adsorbed HfI₄ on the hydroxylated (1̄11) surface of monoclinic HfO₂, with 2.3 terminal and 2.3 bridging OH groups per nm², molecularly adsorbed at 0.76 per nm²; r2SCAN+rVV10 (remark: not checked against measurements; at best metastable, as a reacted form is lower in r2SCAN+rVV10; a bond of the surface opens); binding energy to the surface (negative if bound) -2.92 eV